Computed values

1. LaCr2Si2C [P4/mmm, #123]: DFT (r2SCAN) minimum plasma energy ħω_p over all directions 2.06 eV, plasma frequency maximized over polarization directions 2.17 eV, a-axis plasma energy ħω_p 2.17 eV, plasma frequency ωp along b 2.17 eV, ωp,c 2.06 eV, RMS Fermi velocity vF,rms 2.42 10⁵ m/s
2. Ru5Ir [P-62m, #189]: r²SCAN+rVV10 minimum plasma energy ħω_p over all directions 7.22 eV, plasma frequency maximized over polarization directions 8.37 eV, a-axis plasma energy ħω_p 7.22 eV, plasma frequency ωp along b 7.22 eV, ωp,c 8.37 eV, RMS Fermi velocity vF,rms 6.27 10⁵ m/s
3. TiNb4Mo3 [P4/mmm, #123]: DFT (r2SCAN) minimum plasma energy ħω_p over all directions 4.96 eV, plasma frequency maximized over polarization directions 6.76 eV, a-axis plasma energy ħω_p 6.76 eV, plasma frequency ωp along b 6.76 eV, ωp,c 4.96 eV, RMS Fermi velocity vF,rms 4.94 10⁵ m/s
4. Sr3Ni7N4 [Immm]: DFT (r2SCAN) minimum plasma energy ħω_p over all directions 0.30 eV, plasma frequency maximized over polarization directions 2.14 eV, a-axis plasma energy ħω_p 2.14 eV, plasma frequency ωp along b 1.11 eV, ωp,c 0.30 eV, RMS Fermi velocity vF,rms 1.83 10⁵ m/s
5. La4Cu3Sb8 [I-42m, #121]: DFT (r2SCAN) minimum plasma energy ħω_p over all directions 1.45 eV, plasma frequency maximized over polarization directions 5.38 eV, a-axis plasma energy ħω_p 5.38 eV, plasma frequency ωp along b 5.38 eV, ωp,c 1.45 eV, RMS Fermi velocity vF,rms 7.79 10⁵ m/s
6. DyNi2Ga [Pnma]: DFT (r2SCAN) minimum plasma energy ħω_p over all directions 2.41 eV, plasma frequency maximized over polarization directions 3.68 eV, a-axis plasma energy ħω_p 2.60 eV, plasma frequency ωp along b 3.68 eV, ωp,c 2.41 eV, RMS Fermi velocity vF,rms 2.84 10⁵ m/s
7. Na5Ca2 [R-3m, #166]: DFT (r2SCAN) minimum plasma energy ħω_p over all directions 4.16 eV, plasma frequency maximized over polarization directions 4.77 eV, a-axis plasma energy ħω_p 4.16 eV, plasma frequency ωp along b 4.16 eV, ωp,c 4.77 eV, RMS Fermi velocity vF,rms 7.14 10⁵ m/s
8. HgBi2 [P-3m1, #164]: r²SCAN+rVV10 minimum plasma energy ħω_p over all directions 4.44 eV, plasma frequency maximized over polarization directions 5.19 eV, a-axis plasma energy ħω_p 4.44 eV, plasma frequency ωp along b 4.44 eV, ωp,c 5.19 eV, RMS Fermi velocity vF,rms 9.97 10⁵ m/s
9. Hf6PtSb2 [P-62m, #189]: DFT (r2SCAN) minimum plasma energy ħω_p over all directions 1.53 eV, plasma frequency maximized over polarization directions 5.58 eV, a-axis plasma energy ħω_p 1.53 eV, plasma frequency ωp along b 1.53 eV, ωp,c 5.58 eV, RMS Fermi velocity vF,rms 4.47 10⁵ m/s
10. Pt3Au2 [R-3m, #166]: DFT (r2SCAN) minimum plasma energy ħω_p over all directions 4.54 eV, plasma frequency maximized over polarization directions 6.37 eV, resistivity × mean free path (ρλ) 8.3 10⁻¹⁶ Ω m², minimum ρλ over the transport axes 6.8 10⁻¹⁶ Ω m², resistivity times electron mean free path along the axis where the product is largest 15.4 10⁻¹⁶ Ω m², RMS Fermi velocity vF,rms 4.68 10⁵ m/s
11. ScTeSe [Cmcm]: r²SCAN+rVV10 minimum plasma energy ħω_p over all directions 1.19 eV, plasma frequency maximized over polarization directions 5.67 eV, a-axis plasma energy ħω_p 1.19 eV, plasma frequency ωp along b 1.25 eV, ωp,c 5.67 eV, RMS Fermi velocity vF,rms 7.52 10⁵ m/s
12. MnNi6Zn [P4/mmm, #123]: DFT (r2SCAN) minimum plasma energy ħω_p over all directions 5.44 eV, plasma frequency maximized over polarization directions 5.69 eV, a-axis plasma energy ħω_p 5.44 eV, plasma frequency ωp along b 5.44 eV, ωp,c 5.69 eV, RMS Fermi velocity vF,rms 4.75 10⁵ m/s
13. Fe13Ge2 [P-1, #2]: DFT (r2SCAN) minimum plasma energy ħω_p over all directions 3.87 eV, plasma frequency maximized over polarization directions 4.19 eV, a-axis plasma energy ħω_p 4.18 eV, plasma frequency ωp along b 4.01 eV, ωp,c 3.90 eV, RMS Fermi velocity vF,rms 3.82 10⁵ m/s
14. MAB phase Mn2AlB2 [Cmmm, #65]: DFT (r2SCAN) minimum plasma energy ħω_p over all directions 3.48 eV, plasma frequency maximized over polarization directions 3.95 eV, a-axis plasma energy ħω_p 3.95 eV, plasma frequency ωp along b 3.76 eV, ωp,c 3.48 eV, RMS Fermi velocity vF,rms 3.78 10⁵ m/s